{"formula": "KPCl₆", "sg": "F-43m", "xc": "HSE06", "calculated least direct gap [eV]": 2.41, "calculated band gap with spin-orbit coupling [eV]": 2.39}
{"formula": "ScGeTe₃", "sg": "P2₁/m", "xc": "r²SCAN+rVV10", "bulk modulus [GPa]": 39}
{"formula": "VFe2Pd5", "sg": "Pbam", "xc": "r²SCAN", "nearest neighbours (V–Pd) [Å]": 2.66, "nearest neighbours (Fe–Pd) [Å]": 2.67}
{"formula": "LaAgSi", "sg": "P6₃mc", "xc": "r²SCAN", "shear modulus [GPa]": 45.1, "Young's modulus [GPa]": 114, "Poisson ratio": 0.26, "density [g/cm³]": 6.43, "hydrostatic bulk modulus [GPa]": 77.1, "universal anisotropy index": 0.26}
{"formula": "Na₂Ag₂TiS₄", "sg": "I-42m", "xc": "r²SCAN+rVV10", "mean electron effective mass [m_e]": 4.30}
{"formula": "Ba2AcMoO6", "sg": "P21/c", "xc": "HSE06", "sizes of the largest moments within atomic spheres (Mo) [μB]": 0.52}
{"formula": "Hg2Tl6SeS2", "sg": "C2/m", "xc": "r²SCAN+rVV10", "energy above hull [meV/atom]": 59, "cohesive energy [eV/atom]": 2.51, "density [g/cm³]": 8.69, "formation energy with spin-orbit coupling [eV/atom]": -0.223}
{"formula": "Cs₃RbAu₆S₅", "sg": "P31m", "xc": "r²SCAN+rVV10", "volume [Å³/atom]": 31}